Simulation summary

Compound  Symmetry  Case  Method  Remark  Highest optical phonon frequency at Γ [cm-1]
SnHgSr  P6₃mc, No. 186  -  hybrid DFT (HSE06)  without LO-TO splitting  139
GaRhFeZr  F4̄3m, No. 216  under 3 GPa pressure  DFT (r2SCAN)  without LO-TO splitting  241